Calculations on Au4Sn3 (space group No. 139) with hybrid DFT (HSE06) yield an electronic DOS in a window of about ±0.2 eV centered on the Fermi energy of 0.307 states/eV per atom. Calculations on BaPbO3 (space group R3m) with hybrid DFT (HSE06) yield an electronic DOS in a window of about ±0.2 eV centered on the Fermi energy of 0.084 states/eV per atom. With hybrid DFT (HSE06), we obtain for La2GaAl2Ge (space group No. 187) ((0001) biaxial strain, ε = +1%) an electronic DOS in a window of about ±0.2 eV centered on the Fermi energy of 0.363 states/eV per atom, an E_strained − E_unstrained of 2.852 meV atom⁻¹ and an average in-plane stress (tensile positive) of 1.826 GPa. With WC, we obtain for Zn2ScPd3 (space group No. 123) (lattice parameters set to Mg2ScPd3 values) an electronic DOS in a window of about ±0.2 eV centered on the Fermi energy of 0.453 states/eV per atom. With DFT (PBEsol), we obtain for TaTi3C2N2 (space group P4/mmm) (on the lattice of HfTi3C2N2) an electronic DOS in a window of about ±0.2 eV centered on the Fermi energy of 0.363 states/eV per atom. With vdW-DF3-opt2, we obtain for PdZn2 (space group No. 164) an electronic DOS in a window of about ±0.2 eV centered on the Fermi energy of 0.340 states/eV per atom and an average electron speed at the Fermi level of 8.743 10⁵ m/s. Calculations on Hf2Mn3Ir (space group No. 166) ((11-20) biaxial strain, ε = -2%) with DFT (r2SCAN) (remark: not the ground state) yield an electronic DOS in a window of about ±0.2 eV centered on the Fermi energy of 0.707 states/eV per atom, a spin polarization near the Fermi level of 3.36 %, a largest single-site spin moment (m_max) of 3.083 Bohr magnetons, an E_strained − E_unstrained of 12.93 meV atom⁻¹ and an average in-plane stress (tensile positive) of -6.063 GPa. With HSE03, we obtain for Ni8Sn (space group No. 139) ((001) biaxial strain, ε = +1.5%) (remark: doubtful: it relaxed to a cell whose proportions differ from the given one's by over 8%) an electronic DOS in a window of about ±0.2 eV centered on the Fermi energy of 0.410 states/eV per atom, a spin polarization near the Fermi level of -39.49 %, a largest single-site spin moment (m_max) of 0.814 Bohr magnetons, an E_strained − E_unstrained of 4.648 meV atom⁻¹ and an average in-plane stress (tensile positive) of 3.601 GPa. Calculations on Ti2VSi2 (space group P4/mbm) (+1% uniaxial strain along [110], other dimensions held) with HISS yield an electronic DOS in a window of about ±0.2 eV centered on the Fermi energy of 0.318 states/eV per atom, an E_strained − E_unstrained of 1.558 meV atom⁻¹ and an axial stress under uniaxial loading (tensile positive) of 3.452 GPa. Calculations on Ta2CrIr (space group No. 123) with HISS yield an electronic DOS in a window of about ±0.2 eV centered on the Fermi energy of 0.459 states/eV per atom and an average electron speed at the Fermi level of 4.473 10⁵ m/s. With LDA (VWN), we obtain for SrMgAu2Ga2 (space group No. 164) an electronic DOS in a window of about ±0.2 eV centered on the Fermi energy of 0.354 states/eV per atom. Calculations on Ca2CuO4 (space group No. 139) (lattice parameters set to Sr2CuO4 values) with DFT (r2SCAN) yield an electronic DOS in a window of about ±0.2 eV centered on the Fermi energy of 0.421 states/eV per atom. Calculations on Ti5CN4 (space group No. 187) with rev-vdW-DF2 yield an electronic DOS in a window of about ±0.2 eV centered on the Fermi energy of 0.827 states/eV per atom, a spin polarization near the Fermi level of 19.83 % and a largest single-site spin moment (m_max) of 0.336 Bohr magnetons. With rSCAN, we obtain for PtSi3C3Sn (space group No. 6) an electronic DOS in a window of about ±0.2 eV centered on the Fermi energy of 0.177 states/eV per atom. Calculations on SnGeTe (space group No. 129) with DFT-LDA yield an electronic DOS in a window of about ±0.2 eV centered on the Fermi energy of 0.416 states/eV per atom. Calculations on AlYZn4 (space group No. 191) with AM05 yield an electronic DOS in a window of about ±0.2 eV centered on the Fermi energy of 0.303 states/eV per atom. Calculations on Co2Sn2Si (space group No. 164) with WC yield an electronic DOS in a window of about ±0.2 eV centered on the Fermi energy of 0.626 states/eV per atom. With HSE06+D3(BJ), we obtain for Au3SF2 (space group No. 71) an electronic DOS in a window of about ±0.2 eV centered on the Fermi energy of 0.157 states/eV per atom. With DFT (r2SCAN), we obtain for Ta2CoAl3 (space group R-3m) (+1% uniaxial strain along [11-20]) an electronic DOS in a window of about ±0.2 eV centered on the Fermi energy of 0.751 states/eV per atom, an E_strained − E_unstrained of 1.294 meV atom⁻¹ and an axial stress under uniaxial loading (tensile positive) of 2.825 GPa. Calculations on FrPtF6 (space group No. 166) ((0001) biaxial strain, ε = +1%) with SCAN yield an electronic DOS in a window of about ±0.2 eV centered on the Fermi energy of 1.672 states/eV per atom. With DFT (PBEsol), we obtain for LaAgPdIn (space group No. 160) an electronic DOS in a window of about ±0.2 eV centered on the Fermi energy of 0.731 states/eV per atom, an average electron speed at the Fermi level of 4.321 10⁵ m/s, a shear modulus (VRH average) of 25.64 GPa, a Young's modulus (Voigt–Reuss–Hill average) of 68.45 GPa, an elastic stiffness c11 of 123.5 GPa and an elastic stiffness c12 of 76.83 GPa. With r²SCAN+SOC, we obtain for Ir2Si (space group No. 139) (lattice parameters set to Pt2Si values) an electronic DOS in a window of about ±0.2 eV centered on the Fermi energy of 0.815 states/eV per atom. Calculations on TaZrMn4 (space group No. 216) (lattice parameters set to HfZrMn4 values) with rev-vdW-DF2+SOC yield an electronic DOS in a window of about ±0.2 eV centered on the Fermi energy of 1.289 states/eV per atom, a largest single-site spin moment (m_max) of 0.839 Bohr magnetons and a highest atom-resolved orbital moment m_L in absolute value of 0.004 Bohr magnetons. With WC, we obtain for RhAl3 (space group Pm-3n) an electronic DOS in a window of about ±0.2 eV centered on the Fermi energy of 0.168 states/eV per atom.